Calculated properties

## Zr5Ge3 in P63/mcm
RPBE results
net magnetization: 0.00 μB/atom

## Heusler Pd2HfIn
r2SCANh results
net magnetization: 0.00 μB/atom

## A15 Nb3Au
r2SCAN+D3 results
net magnetization: 0.14 μB/atom

## anti-CdCl2-type diyttrium carbide
PBE0 results
net magnetization: 0.00 μB/atom